Simulation summary

HSE06 predicts that zinc substituting for aluminum neighboring magnesium substituting for aluminum in Al1 N1 (charge 0, spin 1, about Cs symmetry, nucleus: Al with 4 N at 1.84 to 1.92 Å, 3.84 Å from the atom with the most spin, mean of 2 alike) (remark: the isotropic part lacks core polarization) has an isotropic hyperfine parameter a for ²⁷Al of -12.2 MHz and a ²⁷Al dipolar hyperfine coupling b (A∥ = a_iso + 2b) of 0.56 MHz.
r2SCAN on HSE06 geometries predicts that yttrium substituting for aluminum neighboring fluorine substituting for oxygen in alpha-Al2O3 (charge 0, spin 1/2, about C1 symmetry, nucleus: Al with 6 O at 1.85 to 1.98 Å, 5.41 Å from the atom with the most spin) (remark: this charge is never the stable one; the isotropic part lacks core polarization) has an isotropic hyperfine parameter a for ²⁷Al of 24.6 MHz and a ²⁷Al dipolar hyperfine coupling b (A∥ = a_iso + 2b) of 1.18 MHz.